Formula; Symmetry; Case; Theory; Remark; Result
CaLa₂Se₄; P2/m, #10; temperature: 300 K; r2SCAN+rVV10; -; "lattice component of thermal conductivity (κ_l) 2.9 W m-1 K-1; κ_lat without phonon-isotope scattering 3.0 W m-1 K-1; lattice thermal conductivity κ_L for 100 nm grains 2.1 W m-1 K-1; phonon thermal diffusivity 2.3 mm²/s; constant-volume volumetric heat capacity ρc_v 1.28 MJ/(m³ K); heat-capacity-weighted relative anharmonic linewidth (% of phonon frequency) 1.5"
hafnium titanate; P-1, #2; temperature: 600 K; r²SCAN; -; "lattice component of thermal conductivity (κ_l) 3.0 W m-1 K-1; κ_lat without phonon-isotope scattering 3.0 W m-1 K-1; lattice thermal conductivity κ_L for 100 nm grains 2.6 W m-1 K-1; phonon thermal diffusivity 0.86 mm²/s; constant-volume volumetric heat capacity ρc_v 3.50 MJ/(m³ K); heat-capacity-weighted relative anharmonic linewidth (% of phonon frequency) 5.0"
BiInO₄; P2/c, #13; temperature: 600 K; r²SCAN; -; "lattice component of thermal conductivity (κ_l) 5.3 W m-1 K-1; κ_lat without phonon-isotope scattering 5.3 W m-1 K-1; lattice thermal conductivity κ_L for 100 nm grains 3.9 W m-1 K-1; phonon thermal diffusivity 1.8 mm²/s; constant-volume volumetric heat capacity ρc_v 2.97 MJ/(m³ K); heat-capacity-weighted relative anharmonic linewidth (% of phonon frequency) 2.8"
half-Heusler TaRuSb; -; temperature: 300 K; r²SCAN; -; "lattice component of thermal conductivity (κ_l) 22 W m-1 K-1; κ_lat without phonon-isotope scattering 23 W m-1 K-1; lattice thermal conductivity κ_L for 100 nm grains 12 W m-1 K-1; phonon thermal diffusivity 11 mm²/s; constant-volume volumetric heat capacity ρc_v 2.01 MJ/(m³ K); heat-capacity-weighted relative anharmonic linewidth (% of phonon frequency) 0.49"
GaAl₃O₆; P-1, #2; temperature: 300 K; r²SCAN; -; "κ_ph ∥ a 22 W m-1 K-1; lattice thermal conductivity along the b axis 25 W m-1 K-1; lattice part of the thermal conductivity along c 19 W m-1 K-1"
MgInVO₄; P4₁22, #91; temperature: 300 K; r2SCAN+U; -; "κ_ph ∥ a 17 W m-1 K-1; lattice thermal conductivity along the b axis 17 W m-1 K-1; lattice part of the thermal conductivity along c 18 W m-1 K-1"
NiGeSe₃; C2/m, #12; temperature: 300 K; r2SCAN+rVV10; -; "κ_ph ∥ a 1.0 W m-1 K-1; lattice thermal conductivity along the b axis 21 W m-1 K-1; lattice part of the thermal conductivity along c 1.0 W m-1 K-1"
CuBSe₂; Pna2₁, #33; temperature: 300 K; r²SCAN; -; "lattice component of thermal conductivity (κ_l) 6.9 W m-1 K-1; κ_lat without phonon-isotope scattering 7.1 W m-1 K-1; lattice thermal conductivity κ_L for 100 nm grains 2.9 W m-1 K-1; phonon thermal diffusivity 3.3 mm²/s; constant-volume volumetric heat capacity ρc_v 2.09 MJ/(m³ K); heat-capacity-weighted relative anharmonic linewidth (% of phonon frequency) 1.4"
LaCrSeO6; P-31c; at 600 K; r2SCAN+U; -; "κ_ph ∥ a 4.2 W m-1 K-1; lattice thermal conductivity along the b axis 4.2 W m-1 K-1; lattice part of the thermal conductivity along c 2.8 W m-1 K-1"
LiSrC3O3N3; C2/c; at 300 K; r²SCAN; -; "κ_ph ∥ a 2.4 W m-1 K-1; lattice thermal conductivity along the b axis 2.0 W m-1 K-1; lattice part of the thermal conductivity along c 1.5 W m-1 K-1"
YBiO₄; P2/c, #13; temperature: 300 K; r²SCAN; -; "lattice component of thermal conductivity (κ_l) 3.6 W m-1 K-1; κ_lat without phonon-isotope scattering 3.6 W m-1 K-1; lattice thermal conductivity κ_L for 100 nm grains 2.7 W m-1 K-1; phonon thermal diffusivity 1.4 mm²/s; constant-volume volumetric heat capacity ρc_v 2.51 MJ/(m³ K); heat-capacity-weighted relative anharmonic linewidth (% of phonon frequency) 2.9"
Li2WO4-IV; C2/c; at 300 K; r²SCAN; -; "lattice component of thermal conductivity (κ_l) 4.2 W m-1 K-1; κ_lat without phonon-isotope scattering 4.3 W m-1 K-1; lattice thermal conductivity κ_L for 100 nm grains 3.3 W m-1 K-1; phonon thermal diffusivity 1.4 mm²/s; constant-volume volumetric heat capacity ρc_v 2.96 MJ/(m³ K); heat-capacity-weighted relative anharmonic linewidth (% of phonon frequency) 3.7"
Ca2PdO4; Pbam; at 600 K; r²SCAN; -; "lattice component of thermal conductivity (κ_l) 7.1 W m-1 K-1; κ_lat without phonon-isotope scattering 7.2 W m-1 K-1; lattice thermal conductivity κ_L for 100 nm grains 5.4 W m-1 K-1; phonon thermal diffusivity 2.3 mm²/s; constant-volume volumetric heat capacity ρc_v 3.12 MJ/(m³ K); heat-capacity-weighted relative anharmonic linewidth (% of phonon frequency) 2.4"
Sm2O3; P-3m1; at 600 K; r²SCAN; -; "κ_ph ∥ a 2.9 W m-1 K-1; lattice thermal conductivity along the b axis 2.9 W m-1 K-1; lattice part of the thermal conductivity along c 2.7 W m-1 K-1"
BiAl2S4; P4/nnc; at 300 K; r²SCAN; -; "lattice component of thermal conductivity (κ_l) 5.4 W m-1 K-1; κ_lat without phonon-isotope scattering 5.5 W m-1 K-1; lattice thermal conductivity κ_L for 100 nm grains 3.1 W m-1 K-1; phonon thermal diffusivity 3.7 mm²/s; constant-volume volumetric heat capacity ρc_v 1.45 MJ/(m³ K); heat-capacity-weighted relative anharmonic linewidth (% of phonon frequency) 1.5"
Sr₃CaS₄; P4/mmm, #123; temperature: 600 K; r2SCAN+rVV10; -; "κ_ph ∥ a 4.7 W m-1 K-1; lattice thermal conductivity along the b axis 4.7 W m-1 K-1; lattice part of the thermal conductivity along c 3.4 W m-1 K-1"
3R-silver gallium oxide; -; temperature: 300 K; r²SCAN; -; "κ_ph ∥ a 20 W m-1 K-1; lattice thermal conductivity along the b axis 20 W m-1 K-1; lattice part of the thermal conductivity along c 29 W m-1 K-1"
CaLa₂PdO₆; P2₁/c, #14; temperature: 600 K; r²SCAN; -; "κ_ph ∥ a 1.8 W m-1 K-1; lattice thermal conductivity along the b axis 1.7 W m-1 K-1; lattice part of the thermal conductivity along c 1.8 W m-1 K-1"
DySCl; P2₁/c, #14; temperature: 600 K; r²SCAN; -; "lattice component of thermal conductivity (κ_l) 1.4 W m-1 K-1; κ_lat without phonon-isotope scattering 1.4 W m-1 K-1; lattice thermal conductivity κ_L for 100 nm grains 1.2 W m-1 K-1; phonon thermal diffusivity 0.83 mm²/s; constant-volume volumetric heat capacity ρc_v 1.66 MJ/(m³ K); heat-capacity-weighted relative anharmonic linewidth (% of phonon frequency) 5.1"
AgRu(PO₄)₂; C2/m, #12; temperature: 600 K; r²SCAN; -; "κ_ph ∥ a 1.5 W m-1 K-1; lattice thermal conductivity along the b axis 2.4 W m-1 K-1; lattice part of the thermal conductivity along c 1.1 W m-1 K-1"
SrCa₅Te₆; C2/m, #12; temperature: 300 K; r2SCAN+rVV10; -; "κ_ph ∥ a 7.1 W m-1 K-1; lattice thermal conductivity along the b axis 6.5 W m-1 K-1; lattice part of the thermal conductivity along c 7.2 W m-1 K-1"
CdInAsS; R3m, #160; temperature: 600 K; r2SCAN+rVV10; -; "κ_ph ∥ a 4.9 W m-1 K-1; lattice thermal conductivity along the b axis 4.9 W m-1 K-1; lattice part of the thermal conductivity along c 4.7 W m-1 K-1"
Ag2Mn(BO3)2; R-3; at 600 K; r2SCAN+U; -; "lattice component of thermal conductivity (κ_l) 1.7 W m-1 K-1; κ_lat without phonon-isotope scattering 1.7 W m-1 K-1; lattice thermal conductivity κ_L for 100 nm grains 1.6 W m-1 K-1; phonon thermal diffusivity 0.50 mm²/s; constant-volume volumetric heat capacity ρc_v 3.41 MJ/(m³ K); heat-capacity-weighted relative anharmonic linewidth (% of phonon frequency) 5.3"
MoPt; Pmma; at 600 K; r²SCAN; "metallic, and in good metals electrons carry most of the heat; by r2SCAN, their part is 41 W/(m K) at 300 K; the lattice part leaves out scattering by electrons, so may be too high"; "lattice component of thermal conductivity (κ_l) 7.5 W m-1 K-1; κ_lat without phonon-isotope scattering 7.9 W m-1 K-1; lattice thermal conductivity κ_L for 100 nm grains 6.2 W m-1 K-1; phonon thermal diffusivity 2.8 mm²/s; constant-volume volumetric heat capacity ρc_v 2.70 MJ/(m³ K); heat-capacity-weighted relative anharmonic linewidth (% of phonon frequency) 1.1"
LiMoO₂(PO₄); P2₁/c, #14; temperature: 300 K; r²SCAN; -; "κ_ph ∥ a 1.8 W m-1 K-1; lattice thermal conductivity along the b axis 1.2 W m-1 K-1; lattice part of the thermal conductivity along c 1.4 W m-1 K-1"
SnGe₇; P-43m, #215; temperature: 600 K; r²SCAN; -; "lattice component of thermal conductivity (κ_l) 16 W m-1 K-1; κ_lat without phonon-isotope scattering 17 W m-1 K-1; lattice thermal conductivity κ_L for 100 nm grains 7.4 W m-1 K-1; phonon thermal diffusivity 9.9 mm²/s; constant-volume volumetric heat capacity ρc_v 1.67 MJ/(m³ K); heat-capacity-weighted relative anharmonic linewidth (% of phonon frequency) 1.1"
NaAgO; I4/mmm, #139; temperature: 300 K; r²SCAN; -; "lattice component of thermal conductivity (κ_l) 5.0 W m-1 K-1; κ_lat without phonon-isotope scattering 5.1 W m-1 K-1; lattice thermal conductivity κ_L for 100 nm grains 3.4 W m-1 K-1; phonon thermal diffusivity 2.4 mm²/s; constant-volume volumetric heat capacity ρc_v 2.12 MJ/(m³ K); heat-capacity-weighted relative anharmonic linewidth (% of phonon frequency) 1.8"
Ca4RhO6; R-3c; at 300 K; r²SCAN; -; "κ_ph ∥ a 3.7 W m-1 K-1; lattice thermal conductivity along the b axis 3.7 W m-1 K-1; lattice part of the thermal conductivity along c 6.1 W m-1 K-1"
Mg₂HgCdSe₄; I-42m, #121; temperature: 300 K; r2SCAN+rVV10; -; "lattice component of thermal conductivity (κ_l) 1.9 W m-1 K-1; κ_lat without phonon-isotope scattering 1.9 W m-1 K-1; lattice thermal conductivity κ_L for 100 nm grains 1.3 W m-1 K-1; phonon thermal diffusivity 1.3 mm²/s; constant-volume volumetric heat capacity ρc_v 1.43 MJ/(m³ K); heat-capacity-weighted relative anharmonic linewidth (% of phonon frequency) 2.6"
CoCrF₆; P-1, #2; temperature: 300 K; r2SCAN+U; -; "κ_ph ∥ a 8.1 W m-1 K-1; lattice thermal conductivity along the b axis 8.6 W m-1 K-1; lattice part of the thermal conductivity along c 12 W m-1 K-1"
Ca3Mg2Cu2P4; P-3m1; at 300 K; r²SCAN; -; "κ_ph ∥ a 6.3 W m-1 K-1; lattice thermal conductivity along the b axis 6.3 W m-1 K-1; lattice part of the thermal conductivity along c 3.6 W m-1 K-1"
LiCrMo2O8; P-1; at 300 K; r2SCAN+U; -; "lattice component of thermal conductivity (κ_l) 1.8 W m-1 K-1; κ_lat without phonon-isotope scattering 1.8 W m-1 K-1; lattice thermal conductivity κ_L for 100 nm grains 1.6 W m-1 K-1; phonon thermal diffusivity 0.78 mm²/s; constant-volume volumetric heat capacity ρc_v 2.33 MJ/(m³ K); heat-capacity-weighted relative anharmonic linewidth (% of phonon frequency) 4.5"